First-principles data

| Compound | Symmetry | Functional | Static dielectric constant κ |
|---|---|---|---|
| LuCN₂F | Cmcm | DFT (PBEsol) | 11.7 |